{"formula": "gas-phase dissociation Mg(OH)(Me-amd) → Mg(Me-amd) + OH", "case": "Me-amd: N,N'-dimethylacetamidinato", "xc": "r²SCAN-D4//ωB97X-D3(BJ)", "remark": "not checked against measurements", "bond dissociation energy at 0 K [eV]": 4.71}
{"formula": "Zn–O scission by HF₂⁻(aq) in a cluster model of In, Ga, Zn or Sn oxide such as IGZO or ITO (Zn(OH)(H₂O)₂–OZn(OH)(H₂O)₂)", "case": "3 further explicit waters, etchant at 1 mol/L, a path on which the metal first binds the new group", "xc": "ωB97M-V/SMD//B3LYP-D4", "remark": "this method missed its lab check; the change with temperature is unreliable; the metal has fewer neighbors than in many solids, so may react far more easily than its film; the metal may hold too few waters; ωB97M-V's barriers on metals are below measured ones; forms with a further bridge, which can be much lower, were left out", "Gibbs energy barrier at 80 °C (largest rise from the reactants or any minimum reached first) [kJ/mol]": 40.9, "log10 of the Eyring rate per bond in s⁻¹ (80 °C, 1 mol/L of etchant)": 6.8}